Calculated properties

- RuLiRbF₆(112̄0) surface (No. 149), film thickness 5.3 Å: HSEsol (remark: doubtful: the run may have ended in a false, metastable or unconverged electronic or spin state) net magnetization 0.2 μB per atom
- Pt₄Fe(110) surface (No. 87), film thickness 8.7 Å: hybrid DFT (HSE06) net magnetization 1.1 μB per atom
- TlSmSe₂(112̄0) surface (No. 166), film thickness 4.2 Å: mBEEF net magnetization 1.3 μB per atom
- ordered Hf₂.₅Zr₃.₅FeNi (No. 5): DFT-PBEsol net magnetization 0.0 μB per atom
- Ni₂Co (No. 15): r²SCAN+rVV10 net magnetization 1.1 μB per atom
- NiMg₄O₅(100) surface (No. 12), film thickness 12.8 Å: vdW-DF2 net magnetization 0.2 μB per atom
- Mn3FePdNi5 (Pmm2): DFT (LDA) net magnetization 1.4 μB per atom
- TiTaHf₂O₈ (No. 21): optPBE-vdW net magnetization 0.1 μB per atom
- CuAgCo₂(100) surface (No. 139), film thickness 7.1 Å: HISS (remark: doubtful: the cells may be in different spin or electronic states, so their differences needn't come from the stated change) net magnetization 1.0 μB per atom
- Rh₂Cr (No. 141): DFT-PBEsol net magnetization 0.4 μB per atom
- Ir5CoAl4 (P4/mmm), (110) surface, 4.2 Å film: DFT (r2SCAN) net magnetization 0.3 μB per atom
- CoIr₂Ru(110) surface (No. 123), film thickness 3.8 Å: HISS (remark: doubtful: the cells may be in different spin or electronic states, so their differences needn't come from the stated change) net magnetization 1.5 μB per atom
- MnV₂Ti(100) surface (No. 71), film thickness 4.4 Å: DFT (LDA) (remark: doubtful) net magnetization 0.5 μB per atom
- Pt₄Co₅, (110) surface slab, approx. thickness: 11 Å, orientation: {100} (parent cubic basis), substitution: Fe for outermost Co: DFT-PBEsol net magnetization 1.3 μB per atom
- Mn₃Sr₂As₂O₂(100) surface (No. 139), film thickness 7.8 Å: hybrid DFT (HSE06) net magnetization 1.5 μB per atom
- ZrTiCrN₃(110) surface (No. 107), film thickness 4.3 Å: r²SCAN+rVV10 net magnetization 0.5 μB per atom